DFT results

Sr2TiWO6 [P-1] by r2SCAN+U => K/μ 3.76, longitudinal speed of sound 6.05 km/s, transverse sound velocity 2.68 km/s, Debye sound velocity v_D 3.03 km/s, T_Debye 389 K, minimum lattice contribution to the thermal conductivity 1.2 W/m-K
zirconium titanate (ZrTiO4) [No. 12] by r2SCAN shifted to the HSE06 gap => refractive index at 589 nm in a direction 29° from the a axis 2.08, refractive index n_b at 589 nm 2.13, 589 nm refractive index for polarization 46° off the c-axis 2.18; vs experiment: ZrTiO4 (Pbcn): refractive index 2.2 (film, at 500 nm)
Y4AlSiO8N [P21/c] by r2SCAN shifted to the HSE06 gap => refractive index at 589 nm in a direction 34° from the a axis 1.86, refractive index n_b at 589 nm 1.88, 589 nm refractive index for polarization 53° off the c-axis 1.89
Cu5Zn [No. 38] by r²SCAN => unscreened intraband plasma energy 8.16 eV, lowest unscreened intraband plasma energy over electric-field directions 7.81 eV, lowest-energy plasmon 10.98 eV, −ε_1/ε_2 at 633 nm 1.5, solar absorptance α_s (opaque) 20 %, visible light transmission (VLT) through a 10 nm film 32 %